GaAs [F-43m], Bi on As's site at the As core of the Lomer edge dislocation, Burgers vector 1/2⟨110⟩, line along ⟨110⟩, glide plane (001), core structure: 5/7 ring, one defect per 16.0 Å of line / DFT-r2SCAN (remark: the crystal between the cell's cores is strongly sheared) / d$_{NN}$(Bi) at the dislocation core, q = 0: 2.69 angstrom / Löwdin charge on Bi at the dislocation core in charge state 0: 0.21 e / lowest-energy site to core center distance (q = 0): 4.8 angstrom / ΔV/V (Voronoi) of its most favorable site in the clean core (q = 0): 9.0 %